Calculations on PtPb<sub>2</sub> [I4/mmm] with PBE+D3(BJ) (remark: doubtful) yield a density of 13.98 g/cm³.
Calculations on Hf<sub>3</sub>ZrO<sub>8</sub> [Amm2] (+3% [001] uniaxial strain) with PBEsol (remark: without LO-TO splitting) yield a top optical phonon of 691 cm⁻¹.
Calculations on HfSnN2F2 [P-4m2] with revPBE yield a volume of 12.6 Å³ per atom.
With rev-vdW-DF2, we obtain for Pb<sub>2</sub>Sc<sub>2</sub>Se<sub>5</sub> [P-3m1] (P-3m1-ordered, unlike-pair fraction 43%) a density of 6.232 g/cm³, a mean distance to the nearest neighbour of 2.771 Å, a lattice constant a of 3.982 Å and a lattice constant c of 34.89 Å.